Simulation summary

DFT (r2SCAN) predicts that monoclinic KYbP2O7·2H2O [P2_1/c, #14] has a site-resolved magnetic moment (Yb) of 0.96 μB.